DFT results

1. In6WO12 (R-3, No. 148): r2SCAN formation enthalpy -1.94 eV per atom
2. Pb11CdSn4Te16 (Cm), no spin: HSEsol formation enthalpy -0.39 eV per atom
3. CrB-type NbB: r2SCAN formation enthalpy -0.86 eV per atom
4. β-Ga2Se3: r2SCAN+rVV10 formation enthalpy -0.69 eV per atom [measured: Ga2Se3 (phase not stated): formation enthalpy -406 kJ/mol]